Simulation summary

- BaCe2CuS5 in #140: DFT (r2SCAN) electron effective mass in the ab plane 9.5 m_0, me*[001] 28 m_0
- C32H32N2 in #2: r²SCAN+rVV10 me* at 3° from the (010) plane normal 2.3 m_0, electron effective mass at 23° from [10−1] 8.8 m_0, electron effective mass at 3° from [101] 16 m_0
- Ra2NiTe3O12 in R-3m: r²SCAN+U electron effective mass in the ab plane 0.40 m_0, me*[001] 0.38 m_0
- La2MgO6Pd in #14: DFT (r2SCAN) electron effective mass me* along the b direction 1.8 m_0, me* (⊥ ab) 1.9 m_0, a-axis electron effective mass 2.2 m_0
- LaCeCu2O2Te2 in P4mm: DFT (r2SCAN) electron effective mass in the ab plane 35 m_0, me*[001] 5.3 m_0
- KTaSiO5 in C2/c: DFT (r2SCAN) electron effective mass at 3° from the c axis 0.53 m_0, me* (3° from a*) 5.6 m_0, electron effective mass me* along the b direction 9.1 m_0
- AgLuO8S2 in #11: DFT (r2SCAN) electron effective mass me* along the b direction 0.50 m_0, a-axis electron effective mass 0.66 m_0, me* (⊥ ab) 0.92 m_0
- Br4KTl3 in #65: r²SCAN+rVV10 me*[001] 0.29 m_0, a-axis electron effective mass 0.29 m_0, electron effective mass me* along the b direction 0.82 m_0
- ClINa2 in #166: r²SCAN+rVV10 electron effective mass in the ab plane 0.41 m_0, me*[001] 0.33 m_0
- Cl3H2IRb6 in #12: r²SCAN+rVV10 electron effective mass me* along the b direction 0.65 m_0, effective mass of electrons at an angle of 3° to the normal of the ab plane 0.75 m_0, conduction-band effective mass at 3° from the a axis 1.7 m_0
- CCaFO3Rb in #187: DFT (r2SCAN) electron effective mass in the ab plane 0.59 m_0, me*[001] 0.55 m_0
- LiSe3TlU in #63: r²SCAN+rVV10 me*[001] 3.3 m_0, a-axis electron effective mass 5.0 m_0, electron effective mass me* along the b direction 11 m_0
- Ca3Sn2S7 in Pbam: DFT (r2SCAN) me*[001] 0.19 m_0, electron effective mass me* along the b direction 0.24 m_0, a-axis electron effective mass 0.27 m_0
- NbP2Se8 in #118: r²SCAN+rVV10 electron effective mass in the ab plane 1.9 m_0, me*[001] 3.3 m_0
- Br2Cl4TaTl2 in #12: r²SCAN+rVV10 me* (5° from a*) 1.7 m_0, electron effective mass me* along the b direction 1.8 m_0, electron effective mass at 5° from the c axis 2.2 m_0
- C10H10Cl2N2 in C2/c: r²SCAN+rVV10 me* (9° from a*) 6.8 m_0, electron effective mass me* along the b direction 7.3 m_0, electron effective mass at 9° from the c axis 14 m_0